Calculated properties

Within ωB97M-V with measured sublimation enthalpies, the reaction Mo(C6H6)(CO)3(g) + 3/2 (CH3)2NNH2(g) → Mo(s) + C6H6(g) + 3/2 HN(CH3)2(g) + 3/2 CO2(g) + 3/2 HCN(g) (remark: this method missed its lab check) is found to have a reaction enthalpy at 298 K of -1.78 eV.